Compound; Space group; Case; Theory; Remark; Result; lab value
strontium titanium trioxide; Pm-3m; constrained to the SrHfO3 lattice; GW (G0W0 from PBE); -; calculated band gap 2.8 eV; unstrained SrTiO3 (Pm-3m): band gap 3.2 eV (bulk)
GaInPSb; R3m; -; PBEsol; -; "unit-cell edge length a 4.229 Å; c-axis length 41.81 Å; mass density 5.190 g/cm3; average distance from each atom to its closest neighbor 2.516 Å; distance from phosphorus to the closest atom in its first coordination shell 2.360 Å; first-shell P bond distance (max.) 2.575 Å"; -
InCuCl4; R-3m; -; PBE; -; conduction-band effective mass 0.60 m_e; -
Ti2PbCaO6; P4mm; +1.2% uniaxial strain parallel to [110]; PBEsol; -; "harmonic average of the effective mass of holes over crystal directions 0.848 m_e; energy difference ΔE with respect to the unstrained lattice 1.122 meV/atom; uniaxial normal stress (compression negative) 2.554 GPa"; -
NaInCl4; R-3m; -; PBE; -; conduction-band effective mass 0.45 m_e; -
ReVSe2S2; -; two-dimensional crystal, in-plane uniaxial ε = +1%, ⊥ shortest lattice translation; PW91; doubtful; electron affinity (EA) 4.3 eV; -
L10 RhTi; -; (110) biaxial strain, ε = -1%; PBE; -; out-of-plane strain normal to (110) 1.284 %; -
rocksalt zinc monoxide; -; -; rigid-ion Morse (force field); doubtful: it includes the strain energy of another functional's geometry; energy difference ΔE with respect to the wurtzite phase -26.46 meV/atom; -
TaCrMoC3; P3m1; -; PBEsol; -; net magnetization 0.3 μ_B/atom; -
nickel monogermanide; P213; -; PBEsol; -; "unit-cell edge length a 4.660 Å; mass density 8.622 g/cm3; average distance from each atom to its closest neighbor 2.436 Å"; -
Zr3O; P6322; -; r2SCAN; -; DOS within ~0.2 eV of EF 0.617 states/eV per atom; -
low quartz (silicon(IV) oxide); -; -; non-SCC DFTB (tight binding); -; energy per atom referenced to the P43212 structure -1.77 meV/atom; -